Simulation summary

Formula	System	Theory	Remark	⟨d_NN⟩ around Pb [angstrom]	Smallest first-neighbour distance around lead [angstrom]	Longest Pb nearest-neighbor bond length [angstrom]	off-site displacement of the lead atom [angstrom]	Average nearest-neighbor distance of the replaced atom in the undoped crystal [angstrom]	Mean normal strain (ε_xx + ε_yy + ε_zz)/3 on freeing the cell [%]
Pb-doped 4H-SiC (P6₃mc, 1.56% of C sites substituted, 7.6×10²⁰ cm⁻³)	periodic array of neutral dopants, site beside 4 Si (hexagonal), at the undoped r2SCAN lattice, site symmetry 3m	r²SCAN	not checked against measurements; another form is close in energy, and other methods may prefer it	2.303	2.300	2.311	0.02	1.886	0.641